HSE06 hybrid DFT run on cassiterite (stannic oxide), Co(Sn) center, with the pure elements as reservoirs (remark: a hybrid suits this metal reservoir poorly; not checked against measurements) finished: formation energy with Fermi level in mid gap = 3.20 eV, most stable charge with Fermi level in mid gap = -1 e, formation energy with Fermi level at valence band top (charge +3) = 3.08 eV, formation energy with Fermi level at valence band top (charge 0) = 3.57 eV, formation energy with Fermi level at valence band top (charge -1) = 4.63 eV, formation energy with Fermi level at valence band top (charge -2) = 7.47 eV
PBEsol + a wind-force scattering model run on trinickel silicide (Ni3Si) (space group Pm-3m, no. 221), hop of a host Ni atom into an adjacent Ni vacancy, 2.45 Å jump with fractional vector 0.5, 0, 0.5 (remark: the same calculation in r2SCAN missed its lab check; may be far off, as the crystal has few carriers; not relaxed in its magnetic state; its sign is often wrong in transition metals) finished: electron-wind coefficient K, the wind's effective charge times the resistivity (negative if pushed along the electron flow) (current along the jump) = -71 μΩ cm